monoclinic CuFe2(PO4)3 in C2/c | r²SCAN+U | μ_Cu: -0.78 μB | μ_Fe: 3.88 μB
triclinic C4H14B5NO11 in P-1 | HSE06 | calculated bandgap energy: 7.02 eV